DFT-r2SCAN predicts that an O atom (bonded to 3 Ga; 2.66 Å from the defect) at an O vacancy holding two H (charge 0; as two H on metals; the missing O was bonded to 3 Ga; nearest metals Ga at 1.7 Å, Ga at 2.1 Å, Ga at 2.9 Å, Ga at 3.2 Å and Ga at 3.5 Å) in amorphous Ga2O3 (remark: such values missed their lab check; a learned potential made the glass) has a quadrupole coupling C_Q of ¹⁷O of 6.25 MHz and a field-gradient asymmetry η of 0.37.

DD-PBE0 on HSE06 geometries predicts that N_{i}–N_{i} in aluminum nitride AlN (charge -1, spin 1/2, about C1 symmetry, nucleus: N with 1 N at 1.33 Å and 3 Al at 1.90 to 2.04 Å, part of the defect and with the most spin) has an isotropic ¹⁴N hyperfine coupling a of 15.8 MHz, an axial ¹⁴N hyperfine coupling b (A∥ = a + 2b) of 28.2 MHz, a quadrupole coupling eQVzz/h of ¹⁴N of -5.29 MHz and a net spin on the atom (in its Voronoi cell) of 0.474 electrons.

r2SCAN+rVV10//rev-vdW-DF2 predicts that the reaction Ru(CH2CHCHCH2)(CO)3(g) + 0.6136 chd(g) → Ru(s) + 21/22 C6H6(g) + 19/22 CH2CHCHCH2(g) + 3/2 CO2(g) (chd: 1,3-cyclohexadiene) (remark: this method missed its lab check, putting depositions too far uphill) has an electronic reaction energy of -1.03 eV, a reaction free energy with each gas at 1 bar (200 °C) of -2.01 eV, a reaction free energy with each gas at 1 bar (300 °C) of -2.20 eV and a reaction free energy with each gas at 1 bar (400 °C) of -2.40 eV.

HSE06 at r2SCAN's lattice gives B_{Ge}–Sb_{Si} in zinc-blende Si0.5Ge0.5 (an ordered alloy, charge 0, C3v symmetry, local vibrational mode: the 2nd highest of 3) a harmonic wavenumber (64-site cell, one k-point) of 520 cm-1.

HISS predicts that a Si vacancy with 2 N in place of 2 C beside it near the interface of nitrided SiO2 on the polar faces of 4H-SiC (3.2 Å into the 4H-SiC from interface 1, the Si face, (0001), of 4H-SiC against nitrided SiO2) (remark: one site in one model; the same calculation in HSE06 missed its lab check) has a transition level above valence band of 4H-SiC (-1/-2) of 2.65 eV.

LAK on r2SCAN geometries gives an H atom (neighbours Ga at 1.66 Å (which has 3 O), In at 2.19 Å (5 O), In at 2.44 Å (5 O); nearest O at 2.66 and 2.84 Å) at an O vacancy holding two H (charge +2; as one H on metal and a hydroxyl; the missing O was bonded to 2 In and 2 Ga; nearest metals Ga at 1.9 Å, In at 2.2 Å, In at 2.3 Å, Ga at 3.3 Å and Ga at 3.5 Å) in indium gallium oxide (amorphous, 2 In per 1 Ga) (remark: such values missed their lab check, which had only other elements; a learned potential made the glass) a quadrupole coupling C_Q of ²H of 0.057 MHz and a field-gradient asymmetry η of 0.49.

HSE06 ΔSCF on r2SCAN+rVV10 geometries gives a surface O atom (bonded to Ge, and to Si of the adsorbate; 0.1 Å above the adsorbate-free surface's top heavy atom) beside the adsorbed product of the step O-H* + SiCl4 → O-SiCl3* + HCl on OH/H-terminated Ge(100)-(2×1) (one of each per dimer, all OH on the same side of the dimer row) (coverage 0.78 × 10¹⁴ cm⁻²) (remark: its lab check passed, but had no case like this; the product may have lower forms) a core-level O 1s binding energy (from the vacuum level of the adsorbate-free surface, calibrated to one measured line) of 536.20 eV.

rev-vdW-DF2 predicts that N2O adsorbed on PF3-precovered Rh(111) with 3.0 PF3 per nm² (slab area 1.01 × 10⁻¹⁴ cm² per cell) has a net Bader charge on the adsorbate of -0.10 e, a work function change on adsorption of -0.12 eV and a highest harmonic wavenumber of the adsorbate of 2307 cm-1.

r2SCAN + T-matrix and Boltzmann transport gives the Y_{Si} defect in 4H-SiC (4H, Si(k) site, neutral charge state, 1 unpaired electron, defect concentration 1 × 10²⁰ cm⁻³, directionally averaged) (remark: this method missed its lab check; leaves out scattering by the defect's spin or reorientation; rough, as its electronic state depends on the k-points) a lattice thermal conductivity at 300 K (with only the defect's mass change) of 201 W/(m K) and a lattice thermal conductivity at 300 K (with only the defect's force-constant change) of 165 W/(m K).

PBEsol on r2SCAN geometries predicts that bismuth interstitial in amorphous W36Si14N50 (atom relaxed after insertion at the largest voids, unweighted mean over sites) (remark: not checked against measurements; a learned potential made the glass; an estimate, as the glass settled further at some sites; the glass settled further at some sites) has a solution energy (against bulk Bi) of 1.08 eV.

CCSD(T)//ωB97X-D3(BJ) gives the protonolysis reaction Nb(CH3O)F4(g) + CH3OH(g) → Nb(CH3O)2F3(g) + HF(g) (remark: the same calculation in ωB97M-V missed its lab check on activation energies; the saddle lies below the separated products; its basis overbinds saddles with such heavy atoms, so the barrier is probably too low) an activation enthalpy at 298 K (from separated reactants, singlet path) of -12.0 kJ/mol.

binary-encounter-Bethe (BEB) theory on G0W0 levels//ωB97X-D3(BJ) predicts that gaseous Si(NCO)4 (name: tetrakis(isocyanato)silane) (remark: not checked against measurements) has an electron energy at the peak of the ionization cross section of 92 eV.

rev-vdW-DF2 gives the SiH3CH3* → SiH2CH3* + H* step on Si-terminated t-MoSi2(112) at a C6H6 precoverage of 1.8 nm⁻² (slab area 1.65 × 10⁻¹⁴ cm² per cell) (remark: this method missed its lab check on clean surfaces' barriers) an activation barrier from the adsorbed reactant of 0.57 eV.

harmonic transition-state theory on r2SCAN+rVV10//rev-vdW-DF2 predicts that the reaction CH2NH* → CH2* + NH* on Si-terminated HfSi(210) (axes b < c < a) (remark: the same calculation in rev-vdW-DF2 missed its lab check on barriers) has a log10 of the forward rate constant in s⁻¹ (200 °C) of 0.1, a log10 of the forward rate constant in s⁻¹ (300 °C) of 2.5, a log10 of the forward rate constant in s⁻¹ (400 °C) of 4.2, a log10 of the backward rate constant in s⁻¹ (300 °C, per site at unit coverages) of -9.3 and a log10 of the reaction probability per collision from the gas (300 °C) of 0.0.

DD-r2SCAN gives W_{Hf}–Va_{O} in ordered Hf0.5Zr0.5O2 in Pc, #7 (alloy with ordered site occupancies, energetically preferred defect structure taken separately for each charge) (remark: the spin is unsure; not checked against measurements) a lowest principal value of the elastic dipole (positive if it expands the crystal) (charge +2, Fermi level at the valence band top) of -13.3 eV, a middle principal value of the elastic dipole (positive if it expands the crystal) (charge +2, Fermi level at the valence band top) of -9.7 eV and a highest principal value of the elastic dipole (positive if it expands the crystal) (charge +2, Fermi level at the valence band top) of 0.5 eV.

rev-vdW-DF2 predicts that an ordered monolayer of the carboxylic acid C8H8O2 (R-COOH → RCOO* + H*, R = benzyl, H* on a surface anion) on clean monoclinic HfO2(-111) (remark: not checked against measurements; a small difference, which magnifies errors) has a reaction energy per added molecule (on going from 2.29 to 4.58 per nm², negative if favourable) of -1.5 eV.

r2SCAN ΔSCF predicts that the O atom (of those within 4 Å) whose 1s level changes most at interstitial H (charge -1) in amorphous In-Ga-Zn oxide (In:Ga:Zn = 1:3:6) (remark: not checked against measurements; a learned potential made the glass; without the cell's charged background, about 0.2 eV higher per unit of positive charge; some sites include a lasting rearrangement of the glass; most sites probably have a lower form) has a core-level O 1s binding-energy shift (relative to its element's mean in the defect-free film, mean over the 3 sites where it's bonded to 1 In, 1 Ga and 1 Zn) of -0.46 eV and a core-level O 1s binding-energy shift (relative to its element's mean in the defect-free film, mean over the 3 sites where it's bonded to 4 Zn) of -0.65 eV.

rev-vdW-DF2 gives an ordered monolayer of the carboxylic acid C5H10O2 (R-COOH → RCOO* + ½ H2, R = butyl) on bare TiC(100) (3.57 molecules per nm², 1 per cell) (remark: this kind of calculation missed its lab check) a monolayer thickness (from the uncoated surface's top atom to the molecules', not counting H) of 5.4 Å.

r2SCAN+rVV10 predicts that a bilayer of GaSe-type GaInS2 (S-In-Ga-S from the bottom) on SnS2 sliding from AbC AccA to AbC BaaB stacking (stacking order: bottom → top, anions: uppercase, in-plane lattices: strained to match) (remark: not checked against measurements; the shear stress is rough) has a peak interlayer shear stress (out of AbC AccA stacking) of 322 MPa.

RPBE//rev-vdW-DF2 gives the reaction NiCl2* + B* → NiCl* + BCl* on Ni(111) (remark: the saddle is only one stage's, and another may be higher; a lower path, on which other bonds change too, may exist; DFT didn't follow the whole path) an activation barrier from the separately adsorbed reactants of 0.41 eV.

DFT-r2SCAN predicts that a Zn atom (bonded to 4 O; 3.09 Å from the defect) at an O vacancy with one H 2.4 Å away (charge -1; as H on metal; the missing O was bonded to 1 Ga and 2 Zn; the metals nearest to the vacant site are Zn at 1.5 Å, Ga at 1.6 Å, Zn at 1.6 Å, Zn at 3.5 Å and Ga at 3.6 Å) in low-density amorphous InGaZnO4 (5.24 g/cm³) (remark: not checked against measurements; a learned potential made the glass; metals trap two of the electrons, and in HSE06 such forms are almost never as stable as charge +1; without the cell's charged background, about 0.2 eV higher per unit of positive charge; with the core hole its sign may differ) has an initial-state Zn 1s binding-energy shift (relative to its element's mean in the defect-free film) of -0.22 eV and an initial-state Zn 1s binding-energy shift (relative to the same atom without the defect) of 0.08 eV.

r2SCAN on HSE06 geometries predicts that As on N's site next to Li on Ga's site in wurtzite GaN in P63mc (charge +1, spin 1/2, about C1 symmetry, nucleus: Ga with 4 N at 1.91 to 2.26 Å and 1 Li at 2.51 Å, 4.02 Å from the atom with the most spin) (remark: a lower, rearranged state exists; the isotropic part lacks core polarization; in a test radical the isotropic part was over 25% off the all-electron value) has an isotropic ⁶⁹Ga hyperfine coupling a of 21.8 MHz and an axial ⁶⁹Ga hyperfine coupling b (A∥ = a + 2b) of 2.58 MHz.

optB86b-vdW on r2SCAN geometries predicts that dissolved Ga in TaN in P-6m2 (rich limits set by the pure elements or spontaneous vacancies, ignoring other compounds) (remark: the same calculation in r2SCAN missed its lab check; may not be converged with the cell's size; this route is in doubt) has an equilibrium activation energy of diffusion by N vacancies, from its most stable site (Ta-rich) of 7.14 eV and an equilibrium activation energy of diffusion by N vacancies, from its most stable site (N-rich) of 15.15 eV.

DFT-r2SCAN predicts that Pca2₁ ZrO2 with Sc on 12.5% and W on 6.25% of the cation sites (fully relaxed, single Zr26Sc4W2O64 SQS) (remark: not checked against measurements) has a Hill bulk modulus of 173 GPa and a Hill shear modulus of 95 GPa.